Simulation summary

## Ca4AgAu3Pb8 in I-42m
r2SCAN+SOC results
remark: doubtful: it includes the strain energy of another functional's geometry
excess enthalpy over a mechanical mixture of P4/nmm CaAgPb2 and P4/nmm CaAuPb2: -2.282 meV atom⁻¹